Ti<sub>5</sub>TaIr<sub>6</sub> (#71) / DFT-r2SCAN / mean Bader basin volume (Ti) 8.8 Å³ / mean Bader basin volume (Ta) 13.9 Å³ / mean Bader basin volume (Ir) 20.3 Å³
Mn<sub>3</sub>Pd<sub>2</sub>Au<sub>3</sub> (#189) / DFT-r2SCAN / mean Bader basin volume (Mn) 11.1 Å³ / mean Bader basin volume (Pd) 17.4 Å³ / mean Bader basin volume (Au) 20.3 Å³
CaY<sub>2</sub>Zn (#123) / DFT-r2SCAN / mean Bader basin volume (Ca) 20.6 Å³ / mean Bader basin volume (Y) 32.8 Å³ / mean Bader basin volume (Zn) 35.0 Å³
Al(HPO<sub>4</sub>)(H<sub>2</sub>PO<sub>4</sub>)·H<sub>2</sub>O (#14) / r2SCAN+rVV10 / mean Bader basin volume (Al) 3.1 Å³ / mean Bader basin volume (H) 1.5 Å³ / mean Bader basin volume (P) 2.7 Å³ / mean Bader basin volume (O) 15.2 Å³
Mg<sub>2</sub>Ag<sub>5</sub>Au<sub>5</sub> (#12) / DFT-r2SCAN / mean Bader basin volume (Mg) 5.8 Å³ / mean Bader basin volume (Ag) 18.0 Å³ / mean Bader basin volume (Au) 21.3 Å³
Pd<sub>4</sub>Ag<sub>3</sub>Al (#139) / DFT-r2SCAN / mean Bader basin volume (Pd) 17.5 Å³ / mean Bader basin volume (Ag) 15.6 Å³ / mean Bader basin volume (Al) 7.4 Å³
BiAlSe<sub>3</sub> (#40) / r2SCAN+rVV10 / mean Bader basin volume (Bi) 24.2 Å³ / mean Bader basin volume (Al) 6.7 Å³ / mean Bader basin volume (Se) 38.3 Å³
Rb<sub>4</sub>La<sub>3</sub>SbS<sub>8</sub> (#166) / r2SCAN+rVV10 / mean Bader basin volume (Rb) 28.2 Å³ / mean Bader basin volume (La) 21.5 Å³ / mean Bader basin volume (Sb) 21.6 Å³ / mean Bader basin volume (S) 34.2 Å³
Mo<sub>2</sub>TeSe<sub>2</sub>S (#156) / r2SCAN+rVV10 / mean Bader basin volume (Mo) 14.1 Å³ / mean Bader basin volume (Te) 27.4 Å³ / mean Bader basin volume (Se) 24.3 Å³ / mean Bader basin volume (S) 22.4 Å³
K<sub>3</sub>Zn<sub>2</sub>SnF<sub>9</sub> (#164) / DFT-r2SCAN / mean Bader basin volume (K) 19.5 Å³ / mean Bader basin volume (Zn) 8.4 Å³ / mean Bader basin volume (Sn) 19.1 Å³ / mean Bader basin volume (F) 15.1 Å³
La<sub>3</sub>Cu<sub>3</sub>Au (#44) / DFT-r2SCAN / mean Bader basin volume (La) 25.5 Å³ / mean Bader basin volume (Cu) 21.9 Å³ / mean Bader basin volume (Au) 27.0 Å³
Mg<sub>6</sub>Sb<sub>2</sub>N (#225) / DFT-r2SCAN / mean Bader basin volume (Mg) 9.0 Å³ / mean Bader basin volume (Sb) 49.6 Å³ / mean Bader basin volume (N) 21.0 Å³
CuMnFeTe<sub>3</sub> (#11) / r2SCAN+rVV10 / mean Bader basin volume (Cu) 14.0 Å³ / mean Bader basin volume (Mn) 12.6 Å³ / mean Bader basin volume (Fe) 13.0 Å³ / mean Bader basin volume (Te) 35.0 Å³
cubic perovskite PbTiO<sub>3</sub> / DFT-r2SCAN / mean Bader basin volume (Pb) 18.5 Å³ / mean Bader basin volume (Ti) 6.7 Å³ / mean Bader basin volume (O) 11.9 Å³
BaRhBiAs (#129) / r2SCAN+rVV10 / mean Bader basin volume (Ba) 28.0 Å³ / mean Bader basin volume (Rh) 19.3 Å³ / mean Bader basin volume (Bi) 37.5 Å³ / mean Bader basin volume (As) 24.9 Å³
BaSr<sub>7</sub>MnTi<sub>7</sub>O<sub>24</sub> (#160) / r2SCAN+U / mean Bader basin volume (Ba) 19.8 Å³ / mean Bader basin volume (Sr) 15.4 Å³ / mean Bader basin volume (Mn) 6.7 Å³ / mean Bader basin volume (Ti) 6.6 Å³ / mean Bader basin volume (O) 12.4 Å³